## Mg4CoNi (F-43m), (110) surface
r2SCAN results
γ_surf: 1.1 J/m^2

## VN (10-11) surface (P6_3/mmc, No. 194)
r2SCAN results
γ_surf: 2.9 J/m^2

## Fe9Ni2Pt5 (P4/mmm), (100) surface
r2SCAN results
γ_surf: 2.2 J/m^2

## Mn4N3 (Cmmm, No. 65)
r2SCAN results
maximum atomic magnetic moment μ_max: 3.26 Bohr magnetons
μ_0M_s: 0.05 T
absolute spin polarisation at the Fermi level: 12 %
energy of the lowest non-ferromagnetic order relative to the ferromagnetic state: -251 meV per magnetic atom

## Sr3Cr2O6 (I4/mmm)
the RPA on the spins' coupling (on r2SCAN+U's orbitals) results
remark: too small to rank the orders
RPA energy difference ΔE = E(AFM) − E(FM): -1 meV per magnetic atom

## CoNiSi4 (R-3m)
r2SCAN results
formation enthalpy: -0.4 eV per atom

## Be11C4N2 (P6_3/mmc, No. 194)
a learned potential, on a structure that the potential relaxed and DFT didn't results
mean atomic volume of the structure optimised with a machine-learned potential and not with DFT: 6.92 Å³ per atom
E_f (MLIP energy and geometry, not DFT-relaxed): -0.420 eV per atom
energy relative to competing phases from a machine-learning potential, on a geometry optimized with the potential but not with DFT: 188 meV/atom

## Ta2SiO7 (P2_1, No. 4)
r2SCAN+rVV10 results
ρ: 6.32 g/cm³
signed distance to the hull of all other phases (positive above): 24 meV/atom
E_coh per atom: 7.23 eV per atom

## CdMn3S4 (P-43m, No. 215)
HSE06 results
calculated energy band gap: 3.2 eV

## Mg6As (Pm, No. 6)
r2SCAN results
magnetization M: 0.0 μB per atom

## Cu2HfO3 (P2_1/c, No. 14)
r2SCAN results
volume per atom: 13 Å³ per atom

## Rb2CaSc2Te5 (R3m, No. 160)
r2SCAN results
shear modulus: 19 GPa
E: 47 GPa

## Hf5Nb3 (Immm, No. 71)
PBEsol results
magnetization M: 0.0 μB per atom

## Bi2ZnFeTe5 (P2/c, No. 13)
r2SCAN+rVV10 results
maximum atomic magnetic moment μ_max: 3.28 Bohr magnetons
μ_0M_s: 0.00 T
energy of the lowest non-ferromagnetic order relative to the ferromagnetic state: -161 meV per magnetic atom

## Mn3Zn2Ga (11-20) surface (P-3m1, No. 164)
r2SCAN results
vacuum work function: 4.5 eV

## Y3InN4 (Cmmm)
r2SCAN results
formation enthalpy: -1.4 eV per atom

## Fe12Pd4N3 (P4/mmm, No. 123)
r2SCAN results
maximum atomic magnetic moment μ_max: 3.06 Bohr magnetons
μ_0M_s: 1.86 T
absolute spin polarisation at the Fermi level: 72 %
energy of the lowest non-ferromagnetic order relative to the ferromagnetic state: 41 meV per magnetic atom

## SrI2 (Pbca)
diffusion Monte Carlo on cohesion (with LDA's fixed nodes) results
DMC atomization energy per atom: 3.42 eV per atom
experiment: cohesive energy = 3.23 eV per atom (heats of formation)

## Nb5Co3 (Im-3m, No. 229)
r2SCAN results
bulk elastic modulus: 185 GPa

## LiNbMnAl (F-43m, No. 216)
r2SCAN results
formation enthalpy: -0.1 eV per atom

## Sc3Se5 (P2, No. 3), spin-restricted
r2SCAN+rVV10 results
formation enthalpy: -1.8 eV per atom

## PbSnSe2 (R-3m, No. 166)
HSE06 results
calculated min. direct gap: 0.13 eV

## CoNi2Ge2 (Pmn21)
r2SCAN results
formation enthalpy: -0.2 eV per atom

## Sn2VO3 (P-1, No. 2)
r2SCAN+U+rVV10 results
volume per atom: 16 Å³ per atom

## DyCrWO6 (010) surface (Pna2_1, No. 33)
r2SCAN+U results
γ_surf: 1.4 J/m^2

## La2FeMoO6 (P2_1/c, No. 14)
HSE06 results
volume per atom: 13 Å³ per atom

## AlVO4 (I-4), (103) surface
r2SCAN results
γ_surf: 0.8 J/m^2

## Cu3AgPO2 (P3m1, No. 156)
r2SCAN+rVV10 results
ρ: 6.94 g/cm³
signed distance to the hull of all other phases (positive above): 229 meV/atom
E_coh per atom: 4.19 eV per atom
N(EF): 0.15 per eV per atom

## ThFeAsN (P4/nmm, No. 129)
r2SCAN results
formation enthalpy: -1.3 eV per atom

## ScGa3O3 (C2/m, No. 12)
r2SCAN results
formation enthalpy: -2.1 eV per atom

## PdS2O7 (I4/m, No. 87)
vdW-DF-cx results
volume per atom: 16 Å³ per atom

## CaSc2O4 (C2/m, No. 12)
HSE06 results
calculated min. direct gap: 3.85 eV